wurtzite cadmium selenide(112̄0) slab [P6₃mc], thickness t = 6.4 Å by SevenNet-l3i5 (machine-learned potential) → surface energy σ 0.26 J m⁻²